Computed values

gas-phase dissociative ionization e⁻ + Te(iPr)F → Te(iPr)⁺ + F + 2 e⁻ by B2GP-PLYP-D3(BJ)//ωB97X-D3(BJ) (remark: not checked against measurements) => 0 K thermochemical limit for the reaction 11.56 eV
bare HfO2(001) (monoclinic, rearranged, 5.7 O replaced per nm², 2 Br added per O removed), 1.05 nm² supercell by HSE06//r²SCAN+rVV10 (remark: a rebuilt layer, which a real surface needn't reach) => VBM of the upper half of the slab vs. vacuum -7.96 eV, CBM of the slab's upper half vs. vacuum -3.65 eV
reaction cyclo[C(CH2CH3)CH2CH2CHCH]* → EtCpH* + H* on Al-terminated RuAl(100), EtCpH: 1-ethylcyclopentadiene by rev-vdW-DF2 (remark: this method missed its lab check) => transition-state energy relative to the adsorbed reactant 1.21 eV
amorphous In-Ga oxide (In:Ga = 3:1), O atom (neighbours Ga at 1.80 Å (which has 4 O), In at 2.16 Å (6 O), In at 2.18 Å (5 O); 2.98 Å from the defect) at an O vacancy (charge +2; the missing O was bonded to 2 In and 1 Ga; nearest metals In at 2.5 Å, In at 2.6 Å, Ga at 2.9 Å, Ga at 3.1 Å and In at 3.5 Å), 1 eV broadening, energy scale calibrated to ZnO's measured peak by r²SCAN with half a core hole (remark: not checked against measurements; a learned potential made the glass) => maximum cross-section σ_max of the 1st of 4 O K-edge absorption peaks 0.97 Mb, absolute height of the 2nd of 4 peaks in the oxygen K-edge absorption spectrum 0.82 Mb, O K-edge XAS peak height (absolute cross section, 3rd of 4 peaks) 0.91 Mb, absolute height of the 4th of 4 oxygen K-edge XAS peaks 0.93 Mb
α-gallium(III) nitride, Ag-on-Ga substitution, lowest-energy configuration for each charge state by hybrid DFT (HSE06) (remark: a doubtful electronic state; not checked against measurements) => defect level E(0/-1) − E_v, hydrostatic strain with ΔV/V₀ = -1.5% 1.297 eV, defect level E(0/-1) − E_v, hydrostatic strain with ΔV/V₀ = +1.5% 1.271 eV, thermodynamic transition level ε(0/-1) relative to the valence band maximum under +2% biaxial strain in the (001) plane 1.119 eV, ε(0/-1) − E_VBM for the lowest-energy orientation under [100] uniaxial stress at +1% strain 1.275 eV
low-density non-crystalline InGaZnO4 (mass density 4.75 g/cm³), O atom (bonded to 1 In and 2 Ga at 1.81 to 2.13 Å), quenched structure 7, no defects by DFT (r2SCAN) (remark: such values missed their lab check; a learned potential made the glass) => nuclear quadrupole coupling constant C_Q of ¹⁷O 4.77 MHz, quadrupolar asymmetry parameter η_Q 0.62
transition state of the gas-phase silylation Pt(MeCp)(CH3)3 + Si2H6 → Pt(MeCp)(SiH3)(CH3)2 + SiH3CH3, via the spin-singlet route by ωB97X-D3(BJ) => d(Pt–C) of the breaking bond 2.22 Å, Mayer bond order (MBO) of the Pt–C bond being broken 0.64, Si–Si distance of the bond being broken 2.75 Å, Mayer bond order of the scissile Si–Si bond 0.39, distance between the Pt and Si atoms of the bond being made 2.46 Å, Mayer bond order (MBO) of the Pt–Si bond being formed 0.61
polar Pca2₁ phase of HfO2 with 6.25 cat.% Er and compensating vacancies on 1.56% of O sites, (111) film, +2% biaxial strain, Hf30Er2O63 SQS cell, single domain, axis 1 = long axis, axis 3 ∥ P (fluorite reference) by DFT (PBEsol) (remark: not checked against measurements) => stress-form piezoelectric constant (e33) -1.28 C/m2, stress-form piezoelectric constant (e31) -2.28 C/m2, stress-form piezoelectric constant (e32) -1.64 C/m2, stress-form piezoelectric constant (e15) -0.37 C/m2, stress-form piezoelectric constant (e24) 0.67 C/m2